SevenNet-0+D3(BJ) (machine-learned potential) run on As2OSeS (C2/m) (remark: doubtful: the cell and its end members may not have kept one structure) finished: enthalpy of mixing ΔH_mix from the C2/m end members As2OS2 and As2OSe2 = 8.107 meV per atom